Relaxed structures from a DFT study of these cases:
- tricarbonyl(cycloheptatriene)molybdenum adsorbed on a full inhibitor layer of acetic acid (bound by AcOH → C2H3O* + O* + ½ H2; 3.9 per nm²) on bare Mo(110)
- the reaction Mo(cht)(CO)3 → Mo(cht)(CO)2* + CO* (Mo(cht)(CO)3 = tricarbonyl(cycloheptatriene)molybdenum) at a full inhibitor layer of acetic acid (bound by AcOH → C2H3O* + O* + ½ H2; 3.9 per nm²) on bare Mo(110)
- the reaction [O]* + Mo(cht)(CO)3 → [O]Mo(cht)(CO)2* + CO (Mo(cht)(CO)3 = tricarbonyl(cycloheptatriene)molybdenum) at a full inhibitor layer of acetic acid (bound by AcOH → C2H3O* + O* + ½ H2; 3.9 per nm²) on bare Mo(110)
- tricarbonyl(cycloheptatriene)molybdenum adsorbed on a full inhibitor layer of acetic acid (bound by AcOH → C2H3O* + O* + ½ H2; 3.9 per nm²), less one molecule per cell, on bare Mo(110)
- the reaction Mo(cht)(CO)3 → Mo(cht)(CO)2* + CO* (Mo(cht)(CO)3 = tricarbonyl(cycloheptatriene)molybdenum) at a full inhibitor layer of acetic acid (bound by AcOH → C2H3O* + O* + ½ H2; 3.9 per nm²), less one molecule per cell, on bare Mo(110)

They can include metastable forms and reference structures, such as a clean host or a free molecule. Learned potentials proposed many of the starting structures, and made any amorphous part.

A slab (C10H15Mo88O10), relaxed in r2SCAN+rVV10 with the first 44 atoms held:
123
Lattice="12.9631 0 0 -6.1003 11.8623 0 0 0 25" pbc="T T F"
Mo 6.482 0 6
Mo 9.15 0.539 6
Mo 11.819 1.078 6
Mo 1.525 1.618 6
Mo 4.194 2.157 6
Mo 6.863 2.696 6
Mo 9.532 3.235 6
Mo -0.762 3.774 6
Mo 1.906 4.314 6
Mo 4.575 4.853 6
Mo 7.244 5.392 6
Mo -3.05 5.931 6
Mo -0.381 6.47 6
Mo 2.288 7.01 6
Mo 4.957 7.549 6
Mo 7.625 8.088 6
Mo -2.669 8.627 6
Mo 0 9.166 6
Mo 2.669 9.706 6
Mo 5.338 10.245 6
Mo -4.957 10.784 6
Mo -2.288 11.323 6
Mo 0 0 8.223
Mo 2.669 0.539 8.223
Mo 5.338 1.078 8.223
Mo 8.007 1.618 8.223
Mo 10.676 2.157 8.223
Mo 0.381 2.696 8.223
Mo 3.05 3.235 8.223
Mo 5.719 3.774 8.223
Mo 8.388 4.314 8.223
Mo -1.906 4.853 8.223
Mo 0.763 5.392 8.223
Mo 3.431 5.931 8.223
Mo 6.1 6.47 8.223
Mo 8.769 7.01 8.223
Mo -1.525 7.549 8.223
Mo 1.144 8.088 8.223
Mo 3.813 8.627 8.223
Mo 6.482 9.166 8.223
Mo -3.813 9.706 8.223
Mo -1.144 10.245 8.223
Mo 1.525 10.784 8.223
Mo 4.194 11.323 8.223
Mo 1.54 1.616 10.44
Mo 1.891 4.32 10.436
Mo 9.903 5.906 10.418
Mo 0.024 9.148 10.36
Mo 5.346 10.27 10.444
Mo -4.909 10.77 10.432
Mo 0.389 11.823 10.414
Mo 9.163 0.564 10.52
Mo 11.815 1.067 10.476
Mo 4.175 2.164 10.466
Mo 6.852 2.715 10.464
Mo 9.508 3.257 10.501
Mo -0.759 3.731 10.458
Mo 4.6 4.861 10.456
Mo 7.256 5.425 10.464
Mo -0.381 6.451 10.466
Mo 2.31 7.022 10.453
Mo 4.973 7.559 10.502
Mo 7.612 8.099 10.489
Mo -2.648 8.616 10.483
Mo 2.691 9.718 10.464
Mo -2.277 11.332 10.48
Mo 0.03 0.031 12.575
Mo 5.39 1.084 12.65
Mo 0.287 2.728 12.638
Mo 3.076 3.259 12.61
Mo 5.716 3.83 12.593
Mo 0.767 5.384 12.582
Mo -1.499 7.604 12.599
Mo 1.132 8.071 12.621
Mo 3.906 8.715 12.616
Mo -1.113 10.248 12.638
Mo 1.454 10.697 12.561
Mo 2.64 0.587 12.742
Mo 7.903 1.56 12.688
Mo 8.373 4.315 12.696
Mo -1.855 4.879 12.651
Mo 3.378 5.897 12.679
Mo 8.89 6.988 12.719
Mo 6.576 9.267 12.674
Mo -3.894 9.76 12.674
Mo 10.648 2.204 12.776
Mo 6.048 6.504 12.763
Mo 4.156 11.302 12.776
O 1.815 6.594 13.815
O 4.42 7.169 13.806
O 2.482 11.845 13.821
O 8.994 2.784 13.857
O -0.279 4.282 13.87
C 4.593 2.369 14.136
C 12.258 1.185 14.19
O 9.555 5.439 14.205
C -2.409 6.413 14.183
C 8.037 8.261 14.221
O 10.921 0.831 14.318
O 3.234 2.038 14.288
O 6.676 7.928 14.251
C -2.069 11.009 14.315
O -3.436 11.054 14.336
H 6.013 3.708 15.108
H 0.865 2.115 15.363
C 5.154 3.06 15.354
C -0.131 1.685 15.489
C -1.792 6.631 15.533
H -1.146 7.513 15.529
C 8.476 8.616 15.615
H -0.412 11.394 15.65
H -3.434 8.881 15.657
C -1.497 11.293 15.675
H 4.39 3.672 15.841
H -1.175 5.762 15.786
H -0.791 2.429 15.946
H 7.886 9.453 16
H 4.149 0.335 16.093
H 5.54 2.323 16.067
H -0.036 0.834 16.174
H -2.561 6.753 16.298
H 8.296 7.752 16.265
H -1.756 10.464 16.343
